First-principles data

1. sphalerite (SZn), V<sub>S</sub>–V<sub>S</sub>, charge -2, atom: S with 4 Zn at 2.30 to 2.86 Å, 3.6 Å from the defect: HSE06 ΔSCF on r2SCAN geometries (remark: such values missed their lab check, which had only other elements) E<sub>B</sub>(S 2p) − E<sub>B</sub>(S 2p, perfect crystal) -1.11 eV
2. diamond (C), Be<sub>C</sub>–S<sub>C</sub>, charge 0, atom: S with 3 C at 1.70 to 1.71 Å and 1 Be at 1.76 Å, part of the defect: HSE06 ΔSCF on r2SCAN geometries (remark: such values missed their lab check, which had only other elements; one k-point can split like atoms by about 0.3 eV) ΔE<sub>B</sub>(S 2p) relative to S_C (q = +2) -3.71 eV
3. monoclinic HfO<sub>2</sub>, La<sub>Hf</sub>–S<sub>O</sub>, charge +1, on the O site with 3 Hf at 2.04 to 2.14 Å, atom: S with 1 O at 1.72 Å, 4 Hf at 2.52 to 3.31 Å and 1 La at 3.23 Å, part of the defect: r2SCAN ΔSCF (remark: such values missed their lab check, which had only other elements) ΔE<sub>B</sub>(S 2p) relative to S_O (q = 0) 2.99 eV, S 2p initial-state CLS vs. S_O (q = 0) 2.96 eV, final-state contribution to the S 2p core-level shift relative to S on the O site in charge state 0 0.03 eV
4. 4H-CSi (P6<sub>3</sub>mc, No. 186), S<sub>C</sub>–S<sub>C</sub>, 4H polytype, charge 0, on the C site with 4 Si at 1.89 Å and the C site with 4 Si at 1.88 to 1.90 Å, atom: S with 4 Si at 2.17 to 2.54 Å, part of the defect: PBEsol ΔSCF on r2SCAN geometries (remark: such values missed their lab check, which had only other elements) ΔE<sub>B</sub>(S 2p) relative to S_C (q = +2) -1.44 eV
5. single-layer MoS<sub>2</sub> with an amorphous HfO<sub>2</sub> overlayer, S atom (bonded to 3 Mo at 2.35 to 2.36 Å; 3.2 Å from the defect's centre; 1.5 Å into the monolayer MoS2 from the other interface) at an S vacancy (charge 0; 1.5 Å into the monolayer MoS2 from the interface) in a stack: r2SCAN ΔSCF on HSE06+D3(BJ) geometries (remark: atoms' shifts narrowly missed their lab check; one small model of the interface) S 2p core-level shift (CLS) referenced to the same atom in the defect-free cell -0.07 eV